Calculated properties

Compound & Symmetry & Theory & Shifted BPE referenced to the bottom of the conduction band [eV] \\
\hline
Cd1 Ge2 P4 Zn1 & I-4, no. 82 & derived from HSE06 and from an estimate of the branch point (r²SCAN) & -1.363 \\
zinc-blende gallium(III) nitride & - & derived from HSE06 and from an estimate of the branch point (r²SCAN+rVV10) & -0.792 \\